Computed values

## rock-salt Al0.75Sc0.25N co-doped with 2.08 at.% Zn and 2.08 at.% Zr (cation basis), stress-free, Al34Sc12ZrZnN48 SQS supercell, one configuration
r2SCAN+rVV10 results
mean qB(Al): 2.53 e
mean qB(Sc): 1.90 e
mean qB(Zn): 1.17 e
mean qB(Zr): 2.38 e
mean qB(N): -2.34 e

## rock salt AlN with Li on 2.08% of the cation sites and Si on 4.17% of the cation sites, stress-free, one quasi-random Al45Si2LiN48 cell
r2SCAN+rVV10 results
mean qB(Al): 2.54 e
mean qB(Li): 0.88 e
mean qB(Si): 3.16 e
mean qB(N): -2.54 e

## AlN, layered hexagonal, buckling suppressed by constraint, Si dopant on 6.25% and compensating V_cation on 2.08% of cation sites, epitaxial constraint: wurtzite-phase (0001), biaxial strain +1%, single quasirandom configuration, Al44Si3N48
r2SCAN+rVV10 results
mean qB(Al): 2.53 e
mean qB(Si): 3.19 e
mean qB(N): -2.52 e

## rock-salt Al0.75Sc0.25N co-doped with 8.33 at.% Zn and 8.33 at.% Zr (cation basis), stress-free, Al28Sc12Zr4Zn4N48 SQS supercell, one configuration
r2SCAN+rVV10 results
mean qB(Al): 2.52 e
mean qB(Sc): 1.89 e
mean qB(Zn): 1.13 e
mean qB(Zr): 2.36 e
mean qB(N): -2.23 e

## sphalerite-type AlN with Mg and V occupying 25% and 12.5% of the cation sublattice, respectively, stress-free, Al30Mg12V6N48 SQS supercell, one configuration
r2SCAN+rVV10 results
mean qB(Al): 2.48 e
mean qB(V): 1.98 e
mean qB(Mg): 1.69 e
mean qB(N): -2.22 e